When trigonal Ag₂PdGe [P3m1] (under 5 GPa pressure) is calculated with PW91 (remark: doubtful: the k-mesh, or the interpolation on it, may be too coarse), the DOS within ~0.2 eV of EF is 0.348 states/eV per atom and the Fermi-surface average of vF is 6.934 10⁵ m/s.
We ran DFT (PBEsol) on monoclinic LuScSi₂O₇ [C2] and found that its bulk modulus K is 157 GPa.
We ran PBE+D3(BJ) on hexagonal TiNbS₂Se₂ [P-6m2] (under 1.5 GPa pressure) and found that its unit-cell edge length a is 3.348 angstrom, its lattice parameter c is 11.91 angstrom, its mass per unit volume is 5.214 g/cc, its mean distance to the closest neighbouring atom is 2.501 angstrom and its ⟨d⟩ from the Ti site to its 6 NNs is 2.530 angstrom.
When orthorhombic HfMoO₄ [Cmmm] is calculated with DFT (PBEsol), the mass per unit volume is 7.908 g/cc, the mean distance to the closest neighbouring atom is 2.029 angstrom, the unit-cell edge length a is 6.668 angstrom, the unit-cell parameter b is 6.677 angstrom, the lattice parameter c is 3.192 angstrom and the ⟨d⟩ from the Mo site to its 6 NNs is 2.025 angstrom.
We ran DFT-LDA on alpha-BeCl₂ [Ibam] (+4.5% axial strain along [001] at fixed cross-section) and found that its hole effective mass mh* harmonically averaged over directions is 2.752 m0.
We ran DFT (PBEsol) on tetragonal CuInO₂ [P4mm] and found that its DOS within ~0.2 eV of EF is 0.299 states/eV per atom and its Fermi-surface average of vF is 5.670 10⁵ m/s.
When cubic Ir₃MgN [Pm-3m] is calculated with PET-OMat-S (machine-learned potential), the enthalpy of formation is 0.2 eV per atom.
We ran DFT (PBEsol) on ZrTiNbN3 [Imm2] (-0.8% biaxial strain in the (001) plane) and found that its DOS within ~0.2 eV of EF is 0.394 states/eV per atom.
We ran DFT (PBE) on cubic ordered Y₂Mg₀.₅Zn₀.₅Se₄ [F-43m] (under 2 GPa pressure) and found that its unit-cell edge length a is 11.47 angstrom, its mass per unit volume is 4.739 g/cc, its mean distance to the closest neighbouring atom is 2.617 angstrom, its minimum first-shell coordination distance d_min of Mg is 2.561 angstrom, its distance from Mg to its farthest first-shell neighbor is 2.561 angstrom and its volumetric change is -3.426 %.
When CaO (Fm-3m) is measured, the band gap is 7.0 eV. We ran DFT (PBEsol) on rock-salt CaO and found that its calculated E_gap is 3.6 eV.
When tetragonal ordered ZnS₀.₅Se₀.₅ [P-4m2] (under biaxial strain of +0.8% in the (110) plane) is calculated with revPBE+D3, the strain energy Es is 0.650 meV/atom and the average in-plane normal stress (+ tensile, − compressive) is 0.590 GPa.
We ran SCAN on Nb5MoC3B3 [P3m1] (at 7.5 GPa) and found that its DOS within ~0.4 eV of EF is 0.406 states/eV per atom.
We ran PET-OMAD-S (machine-learned potential) on rhombohedral Y₂Sc₅N₇ [R-3m] (under biaxial strain of -1.5% in the (0001) plane) and found that its strain energy Es is 7.717 meV/atom and its average in-plane normal stress (+ tensile, − compressive) is -7.039 GPa.
When monoclinic HfSnS₄ [P2₁/m] (with the lattice vectors of HfTiS₄) is calculated with WC, the calculated E_gap is 0.0 eV.
When rhombohedral ordered GaTe₀.₅Se₀.₅ [R3m] is calculated with r2SCAN+rVV10, the lowest optical-branch frequency at the BZ center (negative for an imaginary mode) is 52.83 cm^-1.
We ran DFT (PBEsol) on monoclinic ordered In₀.₈₇₅Al₀.₁₂₅P₀.₈₇₅As₀.₁₂₅ [Pm] ((001) plane strained biaxially by +1.5%, remaining dimensions unchanged) and found that its hole effective mass mh* harmonically averaged over directions is 0.122 m0, its strain energy Es is 5.475 meV/atom and its average in-plane normal stress (+ tensile, − compressive) is 2.290 GPa.